## Hf2SnSiO8 (I-4m2), +3% biaxial strain in the (100) plane
r²SCAN results
c-axis lattice parameter: 6.569 Å
mass density: 7.065 g/cc
average nearest-neighbour interatomic distance: 1.845 Å
minimum first-shell distance around Sn: 1.938 Å
longest Sn–neighbour distance in the first coordination sphere: 1.941 Å
(100) out-of-plane strain: -2.318 %

## PbSnSeTe (P4/mmm), +1.5% uniaxial strain along [100]
GGA-PBE results
c-axis lattice parameter: 6.312 Å
mass density: 6.962 g/cc
average nearest-neighbour interatomic distance: 3.156 Å
minimum first-shell distance around Pb: 3.156 Å
longest Pb–neighbour distance in the first coordination sphere: 3.172 Å
avg. transverse strain εT: -0.450 %

## CuAu-ordered InGaSb2 (P-4m2), +2.4% uniaxial strain along [100]
GGA-PBEsol results
c-axis lattice parameter: 6.250 Å
mass density: 5.572 g/cc
average nearest-neighbour interatomic distance: 2.714 Å
minimum first-shell distance around Sb: 2.677 Å
longest Sb–neighbour distance in the first coordination sphere: 2.815 Å
avg. transverse strain εT: -0.649 %

## rhombohedral KNbO3 (R3m), +0.5% uniaxial strain along [11-20]
GGA-PBE results
c-axis lattice parameter: 7.059 Å
mass density: 4.455 g/cc
average nearest-neighbour interatomic distance: 2.068 Å
minimum first-shell distance around Nb: 1.883 Å
longest Nb–neighbour distance in the first coordination sphere: 1.918 Å
avg. transverse strain εT: -0.199 %
observed: unstrained KNbO3 (Amm2): density 4.59 g/cm³ (298 K)